First-principles data

formula & system & functional & remark & ground-state partial charge on Mo from Bader analysis [e] & Bader charge of Mo with the core hole (hole charge included) [e] & range (max − min) of Mo 3d5/2 shifts over like atoms in the initial-state approximation [eV] \\
\hline
pristine molybdenum (110) substrate & surface Mo atom (bonded to 10 Mo, and to 2 C of the adsorbate; level with the adsorbate-free surface's top heavy atom; one of 2 alike) beside the adsorbed product of the step W(CO)5* → W(CO)4* + CO* (earlier: W(CO)6 dissociates at its bond to CO), coverage 0.89 per nm² & r2SCAN on r2SCAN+rVV10 geometries & the product may have lower forms & 0.39 & -0.10 & 0.30 \\